First-principles data

According to PBEsol, a neutral O vacancy (4-fold site) in Hf3ZrO8 (space group I-42m) (24-atom cell) has a calculated maximum gap around the Fermi energy of 2.556 eV and a calculated occupied-unoccupied gap of 1.138 eV. At the PBE0@PBE level, ordered Sn0.5Si0.5O2 (space group P2) shows a calculated maximum gap around the Fermi energy of 5.171 eV and a calculated occupied-unoccupied gap of 5.171 eV.